DFT results

Calculations on an O vacancy with added H near the interface of SiO2 on relaxed Si0.5Ge0.5(001) (0.0 Å into the amorphous SiO2 from interface 1) with DFT-r2SCAN (remark: one site in one model; one charge is only metastable; the same calculation in HSE06 missed its lab check) yield a transition level above valence band of Si0.5Ge0.5 (0/-1) of -0.06 eV.

Calculations on a Si vacancy near the interface of pseudomorphic Si0.5Ge0.5 on Si(001) (2.1 Å into the Si0.5Ge0.5 from interface 1, at a site bonded to 1 Ge + 3 Si) with DFT-HSE06 (remark: one site in one model; this method missed its lab check) yield a transition level above valence band of Si0.5Ge0.5 (0/-1) of 0.35 eV, a transition level below conduction band of Si0.5Ge0.5 (0/-1) of 0.38 eV, a transition level above valence band of Si (0/-1) of 0.86 eV, a transition level below conduction band of Si (0/-1) of 0.26 eV, a transition level above valence band of Si0.5Ge0.5 (-1/-2) of 0.66 eV and a transition level below conduction band of Si0.5Ge0.5 (-1/-2) of 0.07 eV.